Computed values

Calculations on rhombohedral AlBAs$_{2}$(11-20) [No. 160] (9.2 Å slab) with DFT (PBEsol) yield an ionization energy of 5.02 eV.
Calculations on Ni2SmSb2 [P4/nmm] with r2SCAN meta-GGA (remark: not the ground state) yield a net magnetization of 1.14 μ_B/atom.
With N12, we obtain for trigonal LiRhSe$_{2}$(10-10) [No. 164] (16.3 Å slab) a calculated energy band gap of 0.00 eV.
With DFT (PBEsol), we obtain for the neutral point defect H$_\text{i}$ in monoclinic Lu$_{2}$GeSiO$_{7}$ [No. 8] (periodic cell with 33 atoms) a total spin moment m$_{s}$ of the cell of 1 Bohr magnetons and a highest spin moment of any atom of 0.166 Bohr magnetons.
With r2SCAN meta-GGA, we obtain for tetragonal AuSn(110) [No. 123] (19.5 Å slab) an electron work function of 4.36 eV.
Calculations on cubic PtGe$_{2}$(111) [No. 225] (10.4 Å slab) with r²SCAN+SOC yield a calculated energy band gap of 0.00 eV. When bulk PtGe2 (Pnnm) is measured, the band gap is 0 eV (metallic, no gap).
With HSE06@PBE, we obtain for the neutral point defect V$_\text{O}$ in cubic ZnN$_{2}$O$_{6}$ [No. 205] (periodic cell with 36 atoms) a calculated widest gap in the density of states around E$_{F}$ of 4.737 eV and a calculated E$_{LUMO}$ − E$_{HOMO}$ of 4.737 eV.
With HSE06 hybrid DFT, we obtain for the point defect Ta$_\text{Mo}$ in orthorhombic MoP$_{2}$ [No. 36] (1/12 substitution) a DOS within ~0.4 eV of E$_{F}$ of 0.129 states/eV per atom.